Computed values

Al2Co3Zr (No. 123) by r2SCAN (remark: without LO-TO splitting) => highest Γ-point phonon frequency 393 cm⁻¹
RuTi4 (No. 166) by PBEsol => mean density of states in a window of roughly ±0.2 eV centred on E_F 1.026 states/eV per atom
Ba2PtCuZn6 (Fm-3m) by SevenNet-l3i5 (machine-learned potential) => V/N 23.3 Å³ per atom
HfTi2N (Cmmm) by RPA@r2SCAN => heat of formation -1.00 eV/atom
HgInGa4Se8 (P-42m), +1% biaxial strain in the (001) plane by LDA => mean density of states in a window of roughly ±0.4 eV centred on E_F 0.254 states/eV per atom
BCo2Fe (No. 62), -1% biaxial strain in the (100) plane by PBEsol => V/N 9.1 Å³ per atom
ScBi3V2O9 (C2/m) by PBEsol => heat of formation -1.89 eV/atom
SrCaFeH6 (F-43m) by revPBE0 => theoretical electronic band gap 4.71 eV